| Crystal | Space group | Case | Functional | Remark | Result | experimental value |
|---|---|---|---|---|---|---|
| C14 HfFe2 | P63/mmc | Ti_Hf center, 1 in 12 | GGA-PBEsol | doubtful | density of states within about 0.4 eV of the Fermi energy 1.002 states/eV per atom; spin polarization near the Fermi level -9.50 %; cell spin magnetic moment 32.51 μB; largest atomic spin magnetic moment 1.651 μB | - |
| CoAl | P3m1 | (11-20) surface, 6.7 Å film | HSE | - | theoretical energy band gap 0.00 eV | bulk CoAl (Pm-3m): band gap 0 eV (metallic, no gap) |
| LaCoNi | P-6m2 | - | HSE12s | - | density of states within about 0.4 eV of the Fermi energy 0.503 states/eV per atom | - |
| SnBiSe3 | P21/m | (010) surface, 8.1 Å film | PET-OMat-S (machine-learned potential) | - | surface energy γ 0.20 J/m^2 | - |
| AgCu3 | Imma | (001) surface, 7.4 Å film | HSE | - | theoretical energy band gap 0.00 eV | - |
| MgLaAgSi2 | I-4m2 | (100) surface, 6.4 Å film | GGA-PBEsol | - | E_vac − EF 3.92 eV | - |
| BeCd4Se5 | I-4 | P_Se center (next to 4 Cd), 1 in 15 | r²SCAN | doubtful: the moment doesn't fit the electron count, so bands are partly filled on this k-mesh | cell spin magnetic moment 0.778 μB; largest atomic spin magnetic moment 0.187 μB | - |
| AgSn | I4/m | (101) surface, 8.9 Å film | HSE | - | E_vac − EF 4.28 eV | - |
| In2B2As3Sb | Cm | (010) surface, 3.7 Å film | r²SCAN | - | average nearest-neighbor distance 2.177 angstrom; film thickness (nucleus to nucleus) 3.096 angstrom; minimum distance between any two atoms 1.975 angstrom | - |
| Ca2Ge3O8 | C2/m | (110) surface, 15.4 Å film | DFT-LDA | - | E_vac − E_CBM 3.98 eV | - |
| MgMnSn | P4/nmm | - | GGA-PBEsol | - | density of states within about 0.4 eV of the Fermi energy 0.643 states/eV per atom; spin polarization near the Fermi level -23.23 %; largest atomic spin magnetic moment 2.467 μB | - |
| RuIr2Co | I4/mmm | (100) surface, 7.5 Å film | GGA-PBEsol | doubtful | average nearest-neighbor distance 2.538 angstrom; film thickness (nucleus to nucleus) 5.484 angstrom; minimum distance between any two atoms 2.503 angstrom | - |
| α-SrSi2 | - | Ge_Si center, 1 in 16 | r²SCAN | - | ΔE_sub -0.12 eV | - |
| MgPtIn | - | (110)-oriented slab, about 11 Å thick | TM | - | E_vac − EF 4.05 eV | - |
| stannite Cu2CdSnSe4 | I-42m | - | HSE | - | theoretical energy separation between the highest filled and lowest empty states 0.618 eV | - |
| CrAl | Imma | - | PBEsol+DMFT | - | highest long-lived on-site d-electron moment in the paramagnetic (PM) phase 0.355 μB; maximum equal-time d-shell moment 1.979 μB; quasiparticle mass enhancement factor m*/mb 1.380 | - |